Computed values

Task: estimate the GLLB-SC result for ZnCd2I6 (P-3m1).
Answer: effective mass of electrons 0.44 m₀

Q: What does GGA-PBE give for Ga5InN6 (Cm)?
A: The effective mass of electrons is 0.12 m₀.

Task: estimate the r2SCAN meta-GGA result for CsRbPdBr5F (Imm2).
Answer: effective mass of electrons 0.71 m₀

Task: estimate the GGA-PBE result for Zr2SrBaO6 (Pmm2).
Answer: effective mass of electrons 0.60 m₀

Task: estimate the GGA-PBEsol result for BiBa3Na3P2 (P-6) (+3.6% [0001]/[11-20] shear strain).
Answer: effective mass of electrons 0.20 m₀

Task: estimate the GGA-PBE result for LuYLa2O6 (P3m1) (uniaxial strain ε = +0.5% along [11-20]) (remark: doubtful).
Answer: effective mass of electrons 1.65 m₀

Task: estimate the rev-vdW-DF2 result for SnGe3Se4 (Pm).
Answer: effective mass of electrons 0.23 m₀

Q: What does GGA-PBEsol give for SnCdNa2Te4 (I-42m) (remark: doubtful: the gap is so narrow that the bands may be inverted)?
A: The effective mass of electrons is 0.21 m₀.